First-principles data

Compound, Symmetry, Method, Static dielectric constant
Mg3SeTe2, P3m1, GGA-PBE, 7.9